DFT results

1. Mo2WNb [P4/mmm], neutral Mo antisite on the W site, 32-atom cell, μ_i = μ_i(pure element): r2SCAN+SOC (remark: doubtful: it includes the strain energy of another functional's geometry) E_form 0.04 eV
2. GaIn4BAs6 [P1], neutral In vacancy defect (site 2 of 4), 36-atom cell, μ_i = μ_i(pure element): r2SCAN E_form 3.06 eV
3. ScMg15 [P-6m2], neutral H interstitial, 48-atom cell, Sc-rich growth conditions: PBEsol E_form -0.33 eV
4. InLa2MgN [P4/mmm], neutral In self-interstitial, 30-atom cell, μ_i = μ_i(pure element): vdW-DF3-opt2 (remark: doubtful: it includes the strain energy of another functional's geometry) E_form 2.06 eV
5. AlIrTa [P-62m], neutral Ta antisite on the Al site, 27-atom cell, μ_i = μ_i(pure element): r2SCAN E_form 1.64 eV
6. Sc3PTe [P-1], neutral Sc vacancy defect (site 3 of 3), 30-atom cell, μ_i = μ_i(pure element): r2SCAN+D3(BJ) E_form 1.50 eV
7. Ga3In5TeSe7 [Pm], neutral Ga antisite on the Se site (site 4 of 7), 32-atom cell, μ_i = μ_i(pure element): rVV10 E_form 2.20 eV
8. Ta2Ti3Ge3 [P6_3/mcm], neutral Ge vacancy defect, 32-atom cell, μ_i = μ_i(pure element): HSE06 (remark: doubtful: it includes the strain energy of another functional's geometry) E_form 3.79 eV